First-principles data

[GGA-PBEsol] (100)-oriented Hf2Rh2In surface [P4/mbm], 3.8 Å film: surface energy = 1.95 J m⁻²
[GGA-PBEsol] (001)-oriented La4RuAu surface [C2/c], 12.2 Å film: surface energy = 1.06 J m⁻²